Calculated properties

Q: What does GGA-PBEsol give for S migration by the interstitial mechanism in alpha-quartz SiO2 [P3221] (path: the lowest for long-range travel along one line, charge 0) (remark: not checked against measurements)?
A: The Em is 0.77 eV.

Q: What does LAK ΔSCF on r2SCAN geometries give for an O atom (neighbours Ga at 1.92 Å (which has 5 O), In at 2.12 Å (5 O), In at 2.22 Å (5 O), In at 2.43 Å (6 O)) in amorphous oxide with a metal composition of In:Ga:Zn = 10:1:1 (undefected host, quenched structure no. 2) (remark: not checked against measurements; a learned potential made the glass)?
A: The oxygen 1s core-level binding energy minus its mean value in the film without defects is 0.27 eV.

Task: estimate the HSE06 on r2SCAN geometries result for hexagonal SiC (4H, P6₃mc) containing 7.6×10²⁰ Al atoms/cm³ in place of 1.56% of the C atoms (ordered array of neutral impurities on hexagonal (h) sites, 4 nearest-neighbor Si, pure host's r2SCAN lattice, local symmetry 3m, spin-orbit coupling neglected) (remark: not checked against measurements; another form is close in energy, and other methods may prefer it).
Answer: band velocity relative to the undoped band's (corrected for the array's band folding, valence band, at the level that one hole per dopant would reach) 0.92, spectral weight remaining in the unfolded VB where the Fermi level would lie for one hole per dopant 81 %, share of the band on Al (valence band, at the level that one hole per dopant would reach) 0.3 % and share of the band on the replaced atom before doping (valence band, at the level that one hole per dopant would reach) 1.2 %

Q: What does r2SCAN+rVV10 give for CF2 on 1 ML fcc-site H preadsorbed on Ru(0001) (0.99 intact molecules per nm²) (remark: at best metastable, as a reacted form is lower in r2SCAN+rVV10; a bond of the surface opens)?
A: The Bader charge on the adsorbate (net, positive for electron loss) is -0.40 e and the ΔΦ is 0.15 eV.

Task: estimate the HSE06 on r2SCAN geometries result for an O atom (bonded to 2 In, 1 Ga and 1 Zn; 3.31 Å from the defect) at an O vacancy holding one H (charge +1; as H on metal; the missing O was bonded to 2 In and 1 Zn; nearest metals Zn at 1.8 Å, In at 2.0 Å, In at 2.3 Å, In at 3.3 Å and Zn at 3.5 Å) in amorphous oxide with a metal composition of In:Ga:Zn = 2:1:3 (remark: such values missed their lab check; a learned potential made the glass).
Answer: ¹⁷O C_Q 3.80 MHz

Q: What does PBEsol on r2SCAN geometries give for Cu on Ni's site in amorphous Ni60Nb40 (mean over sites) (remark: the same calculation in r2SCAN missed its lab check; a learned potential made the glass; only 2 sites gave a value; sites were chosen for an easy hop of the host's atom)?
A: The Q − Q_self for the vacancy hop, with Ni as the self-diffusing atom (barrier difference less binding) is -0.15 eV.

Q: What does HISS give for a dangling bond on a Si atom back-bonded to two Si atoms and one Ge atom near the interface of nitrided SiO2 with Si0.75Ge0.25(110) pseudomorphically strained to Si (z = 1.0 Å into Si0.75Ge0.25, with z = 0 at interface 2) (remark: one site in one model; the same calculation in HSE06 failed its lab check on Si and SiC)?
A: The effective electron correlation energy, U_eff, of the defect in charge state 0 is 1.06 eV.

Q: What does PBE0-D3(BJ) on r2SCAN+rVV10 geometries give for one CO2 molecule in hydrogenated amorphous silicon, with 10% H (modelled as H12Si108) (at one cell's lowest site, centred 2.11 Å from the nearest atom of the undisturbed glass, closest contact O to H 2.26 Å) (remark: not checked against measurements; a learned potential made the glass; for the intact gas, which may also react with the glass)?
A: The E_sol (vs. free gas, < 0 if bound) is 0.06 eV.

Q: What does PBE0-D3(BJ)//ωB97X-D3(BJ) give for gaseous Pt(PF3) (name: (trifluorophosphine)platinum) (remark: not checked against measurements)?
A: The IP_vert is 8.98 eV, the adiabatic ionization potential is 8.65 eV, the vertical first electron affinity is 1.12 eV, the adiabatic electron affinity is 1.30 eV and the anion vertical electron detachment energy (VEDE) is 1.49 eV.

Task: estimate the r2SCAN+rVV10 result for a free-standing (010) slab of monoclinic (P21/c) ZrO2 with 6 cation layers (surface cell: 1 × 2, adsorbates: none) (remark: not checked against measurements).
Answer: mean interplanar spacing of cation planes 1 and 2 over both film surfaces, indexed from each surface inwards 2.410 Å, mean interplanar spacing of cation planes 2 and 3 over both film surfaces, indexed from each surface inwards 2.669 Å and mean interplanar spacing of cation planes 3 and 4 over both film surfaces, indexed from each surface inwards 2.598 Å

Task: estimate the r2SCAN with HSE06 band edges result for a Sb-for-Se substitution (Sb_Se) in ZnSe (zinc selenide) (dopant-favourable growth limit, (Δμ_Sb, Δμ_Se) = (-0.15, -1.7) eV with respect to the elements) (remark: not checked against measurements).
Answer: charge-state +1 formation energy (EF at the VB maximum) 0.77 eV, charge-state -1 formation energy (EF at the VB maximum) 2.31 eV and defect formation enthalpy with the Fermi energy at midgap 1.10 eV

Q: What does scalar-relativistic PBE0 give for an isolated pair of neutral Kr and Zr atoms (lowest electronic state found, spin-unrestricted) (remark: unlike r2SCAN's)?
A: The net number of unpaired electrons at 1.3 Å is 2, the net number of unpaired electrons at 1.4 Å is 2, the net number of unpaired electrons at 1.5 Å is 2 and the net number of unpaired electrons at 1.6 Å is 2.

Task: estimate the transition-state theory on r2SCAN+rVV10 result for the reaction [C2H3O2]* + Mo(MeCp)(CO)2(NO) → [C2H3O2]Mo(MeCp)(CO)(NO)* + CO (Mo(MeCp)(CO)2(NO) = dicarbonyl(methylcyclopentadienyl)(nitrosyl)molybdenum) at a full inhibitor layer of acetic acid (bound by AcOH + NH2* → C2H3O2* + NH3; 4.3 per nm²) on amorphous Si3N4 with 4.3 NH2 and 4.3 NH per nm² (1.16 nm² cell, gas at 10 Pa) (remark: not checked against measurements; an unconfirmed saddle; its edge-sharing tetrahedra may be unusually reactive; one patch of a glass that a learned potential made; the slab has a lower form; with estimated vibrations).
Answer: log10 of the net rate per site in s⁻¹ at 150 °C, ignoring competing reactions -15.5, log10 of the net rate per site in s⁻¹ at 250 °C, ignoring competing reactions -12.9 and log10 of the net rate per site in s⁻¹ at 350 °C, ignoring competing reactions -11.1

Q: What does HSE06 on r2SCAN geometries give for an extra Na atom in amorphous SiO2 of low density (Fermi level at mid-gap) (remark: not checked against measurements; the glass is a bond-switching model)?
A: The equilibrium charge state is 1 e.

Q: What does r²SCAN give for a Zn atom (bonded to 4 O; 3.30 Å from the defect) at an O vacancy (charge +2; the missing O was bonded to 1 Ga and 2 Zn; nearest metals Ga at 1.8 Å, Zn at 2.6 Å, Zn at 3.0 Å, Zn at 3.3 Å and Zn at 3.5 Å) in amorphous oxide with a metal composition of In:Ga:Zn = 1:3:6 (remark: not checked against measurements; a learned potential made the glass; includes a lasting rearrangement of the glass; without the cell's charged background, about 0.2 eV higher per unit of positive charge; with the core hole its sign may differ)?
A: The initial-state Zn 1s core-level binding energy shift relative to the Zn average in the defect-free film is -0.49 eV and the initial-state Zn 1s core-level binding energy shift relative to the same atom in the defect-free structure is -0.46 eV.

Q: What does optB86b-vdW on r2SCAN geometries give for Ru_i migration in tetragonal Mo2N (dimolybdenum nitride) [#141] (remark: not checked against measurements; the host's order may not be its lowest; the perfect host can distort, which makes this less sure; a lower, rearranged form of the interstitial may be missing; a lower, disordered structure isn't counted)?
A: The barrier to long-range 3D migration is 1.41 eV and the solution energy at the highest saddle point, relative to bulk Ru is 6.33 eV.

Q: What does B2GP-PLYP-D3(BJ)//ωB97X-D3(BJ) give for the gas-phase dissociative ionization e⁻ + Nb(NtBu)Br2 → NbBr2 + NtBu⁺ (rearranged) + 2 e⁻ (remark: not checked against measurements)?
A: The reaction threshold energy from thermochemistry at 0 K is 11.80 eV.

Q: What does DFT-LDA give for Mg-doped antipolar orthorhombic Pbca Hf0.5Zr0.5O2 with 3.12% Mg on the cation sites and 1.56% charge-compensating O vacancies on the O sites (epitaxial constraint: polar phase (001), biaxial strain +2%, orientation of lowest energy for this phase, 1 SQS, Zr16Hf15MgO63) (remark: not checked against measurements)?
A: The relative energy with respect to the ferroelectric Pca2_1 film is -24.8 meV per formula unit.

Q: What does CCSD(T)//ωB97X-D3(BJ) give for cleavage of the SnF–O bond in gas-phase SnOF (remark: not checked against measurements)?
A: The BDE(0 K) is 3.40 eV.

Task: estimate the r2SCAN + T-matrix and Boltzmann transport result for a Mg-for-B substitution (Mg_B) in c-boron arsenide (q = -1, without phonon-carrier scattering) (remark: this method missed its lab check on dopants that give free carriers).
Answer: defect concentration for a 10% reduction in lattice thermal conductivity at 300 K 3.8e+17 cm⁻³ and defect concentration for a 50% reduction in lattice thermal conductivity at 300 K 4.2e+18 cm⁻³

Q: What does r2SCAN+rVV10//rev-vdW-DF2 give for the decomposition of surface-bound MoO2F to surface-bound MoO2 and fluorine adatom on Mo(111) (remark: the same calculation in rev-vdW-DF2 missed its lab check; the saddle has no imaginary mode on a rigid slab)?
A: The forward activation barrier from the adsorbed reactant is 0.40 eV.

Q: What does scalar-relativistic PBE0 give for the isolated neutral Ag–Sn diatomic system (energies in the center-of-mass system, collision at zero impact parameter, lowest state found) (remark: not checked against measurements)?
A: The minimum internuclear distance at a collision energy of 1000 eV is 0.716 Å and the minimum internuclear distance at a collision energy of 3000 eV is 0.518 Å.

Q: What does rev-vdW-DF2//r2SCAN+rVV10 give for trimethylaluminum, Al(CH3)3, on Ge(110) with a single H atop each top-layer Ge (0.74 intact molecules per nm²) (remark: not checked against measurements; counts from the monomer, though the vapour can be largely dimers)?
A: The adsorption energy, defined as E(adsorbate/surface) − E(surface) − E(free adsorbate) is -0.45 eV.

Q: What does r²SCAN give for an O atom (bonded to 3 Ga at 1.87 to 1.93 Å) (the lower in coupling of 2 such) in Ga2O3 (amorphous) (undefected host, quenched structure no. 4) (remark: such values missed their lab check; a learned potential made the glass)?
A: The ¹⁷O C_Q is 3.87 MHz and the asymmetry parameter η of the electric field gradient tensor is 0.76.